Calculated properties

Pd₅CuZn₃ (I4mm) was studied in r2SCAN, where its shear modulus equals 56 GPa and its Young's modulus equals 150 GPa.
Within r2SCAN, La₂YPo₃ (P-3m1) is found to have a shear modulus of 18 GPa and a Young's modulus of 49 GPa.
Li₆Ni₃In₅GaO₁₅ (C2/c) was studied in r2SCAN, where its shear modulus equals 78 GPa and its Young's modulus equals 197 GPa.
LaMgAlS₄ (Imma) was studied in r2SCAN, where its shear modulus equals 28 GPa and its Young's modulus equals 75 GPa.
PtBe3Al2 (R3m) was studied in r2SCAN, where its shear modulus equals 55 GPa and its Young's modulus equals 147 GPa.
Ga₂OF₄ (P2₁/c) was studied in r2SCAN, where its shear modulus equals 55 GPa and its Young's modulus equals 140 GPa.
Within r2SCAN, elpasolite Cs₂NaBiF₆ (Fm-3m) is found to have a shear modulus of 19 GPa and a Young's modulus of 50 GPa.
LiGaAl2O5 (Ima2) was studied in r2SCAN, where its shear modulus equals 59 GPa and its Young's modulus equals 153 GPa.